{"compound": "Sr2IrNi", "space_group": "R3m", "method": "DFT (r2SCAN)", "density of states within about 0.2 eV of the Fermi level [states/eV per atom]": 1.264, "mean Fermi velocity [10⁵ m/s]": 2.282}
{"compound": "La₂PdPtGe₂N₂", "space_group": "P-4m2, tetragonal", "method": "LAK", "density of states within about 0.2 eV of the Fermi level [states/eV per atom]": 0.387}
{"compound": "Co₃Pd₂", "space_group": "P4/mmm, tetragonal", "method": "BEEF-vdW", "density of states within about 0.2 eV of the Fermi level [states/eV per atom]": 1.229, "spin polarisation near the Fermi level [%]": -76.77, "largest spin moment on one atom [μB]": 1.947}
{"compound": "Sc2TiNbGe2", "space_group": "P-4m2", "system": "+1.5% biaxial strain in the (001) plane", "method": "DFT (r2SCAN)", "density of states within about 0.2 eV of the Fermi level [states/eV per atom]": 0.663, "energy relative to the unstrained cell [meV/atom]": 5.056, "mean in-plane stress, positive in tension [GPa]": 3.246}